At the r²SCAN level, CaIr4B4 [P4_2/n] shows an absorption of a small sphere in water (400 to 700 nm) of 11 μm²/μm³ and an absorption of a small sphere in water (700 to 1350 nm) of 4.7 μm²/μm³. At the r²SCAN level, silver orthotellurate (Ag6TeO6) [R-3] shows a nearest neighbours (Te–O) of 1.95 Å and a nearest neighbours (Ag–O) of 2.17 Å. According to HSE06, Rb2Cd2Te2Se [C2/m] has a calculated band gap of 2.22 eV. At the r²SCAN level, FeIr5 [Cm] shows a sizes of spin moments (with spin-orbit coupling, Fe) of 3.23 μB and a sizes of spin moments (with spin-orbit coupling, Ir) of 0.12 μB.